Calculated properties

Al3ZnAu4Ca2 in P-4m2, no. 115 by DFT (r2SCAN) → E_form -0.65 eV atom⁻¹
CaScGaS4 in Imma by DFT (r2SCAN) → electron effective mass for density of states calculations 0.27 m0, effective conduction band density of states (300 K) 3.5e+18 cm⁻³, energy offset of the second conduction band from the first 1.61 eV, effective mass (holes) 0.76 m0, hole DOS effective mass 1.1 m0, 300 K effective density of valence-band states N_V 2.8e+19 cm⁻³
SnZnRhCo in F-43m, no. 216 by DFT (r2SCAN) → imaginary part of the dielectric constant due to interband transitions at 3 eV 7.1, imaginary part of the dielectric constant due to interband transitions at 5 eV 9.6
Sr2TmBiO6 in R-3 by DFT (r2SCAN) → NN Bi–O separation 2.09 Å, NN Tm–O separation 2.19 Å, NN Sr–O separation 2.51 Å
KHf2(PO4)3 in R-3c by DFT (r2SCAN) → K_0 129 GPa
Ag3La in Pmmn, no. 59 by DFT (r2SCAN) → E_form -0.21 eV atom⁻¹
BeYTlF6 in P21/m, no. 11 by r2SCAN with spin–orbit coupling → SOC-induced valence-band spin splitting 0.00 meV, k-linear spin-splitting coefficient of the valence band 0.00 eV Å, spin-splitting energy ΔE (CB) 0.00 meV, k-linear conduction-band spin-splitting coefficient 0.00 eV Å
Mg2LaH7 in P41212, no. 92 by r2SCAN shifted to the HSE06 gap → static refractive index n(0) 2.26, high-frequency dielectric constant 5.10, index of refraction at 589 nm 2.37, birefringence Δn at long wavelengths 0.028, birefringence (λ = 589 nm) 0.034, Abbe number 15
ordered Sr0.5Ca0.5Pd2Ge in P-6m2, no. 187 by DFT (r2SCAN) → mean Bader charge on strontium atoms 1.41 e, mean Bader charge on calcium atoms 1.44 e, mean Bader charge on palladium atoms -0.68 e, mean Bader charge on germanium atoms -0.06 e
GdK2F5 in Pnma, no. 62 by DFT (r2SCAN) → K_0 40 GPa
CuK4P2S8 in P-1, no. 2 by r2SCAN+rVV10 → conduction-band effective mass 23.00 m0
GaZn2CuSr in Imm2, no. 44 by DFT (r2SCAN) → imaginary part of the dielectric constant due to interband transitions at 3 eV 4.6, imaginary part of the dielectric constant due to interband transitions at 5 eV 4.9
Rh3Te8 in R-3 by r2SCAN+rVV10 → color coordinate L* 76, colour parameter a* 1, CIE b* -3, CIE 1976 a,b chroma 3
CoBa2Ge2O7 in P-421m, no. 113 by r2SCAN+U → conduction-band effective mass 0.44 m0
indium trifluoride in Cmcm, no. 63 by DFT (r2SCAN) → conduction-band effective mass 0.53 m0
SnCoMg4 in Immm, no. 71 by DFT (r2SCAN) → magnetic moment per atom 0.18 μ_B/atom
Mo2WV6 in Fmmm, no. 69 by DFT (r2SCAN) → unscreened plasma frequency 6.84 eV, root-mean-square Fermi velocity 4.96 ×10⁵ m/s, electrical resistivity times electron MFP 5.63 ×10⁻¹⁶ Ω m², lowest free-carrier plasma energy 6.29 eV, maximum Drude plasma frequency 7.47 eV, product of resistivity and electron mean free path along the most favourable axis 4.74 ×10⁻¹⁶ Ω m²
CaY2O4 in Cmcm by DFT (r2SCAN) → K_0 130 GPa
CoCu6O8 in Fm-3m, no. 225 by r2SCAN+U → C_abs/V of a small sphere in water (400–700 nm) 12 μm²/μm³, C_abs/V of a small sphere in water (700–1350 nm) 9.7 μm²/μm³
Zn6RuSr2 in P-3m1, no. 164 by DFT (r2SCAN) → mean Bader charge on strontium atoms 1.32 e, mean Bader charge on ruthenium atoms -0.96 e, mean Bader charge on zinc atoms -0.28 e
Sr2Ca3Ga2 in C2/m by DFT (r2SCAN) → C44 16.7 GPa, C55 14.4 GPa, C66 20.1 GPa, C15 -0.7 GPa, C25 -2.4 GPa, C35 5.2 GPa
NbTi4Te8 in C2/m, no. 12 by r2SCAN+rVV10 → C11 71.6 GPa, C12 41.0 GPa, C13 36.0 GPa, C22 95.7 GPa, C23 25.0 GPa, C33 95.1 GPa
Mg3BO5H2F in Pm, no. 6 by DFT (r2SCAN) → conduction-band effective mass 0.80 m0
SnGaAg2Ba in P4/nmm, no. 129 by DFT (r2SCAN) → E_form -0.35 eV atom⁻¹